1. Ti7In2Ga2B8 (space group #31), substrate: SiC(0001): DFT-r2SCAN strain at the best simple match to 4H-SiC(0001) 1.1 %, smallest cell that fits 4H-SiC(0001) within 2% 16 Å²